crystal & symmetry & functional & magnetic moment [μ_B/atom] \\
\hline
AsSe$_2$ & #5 & r2SCANh & 0.00 \\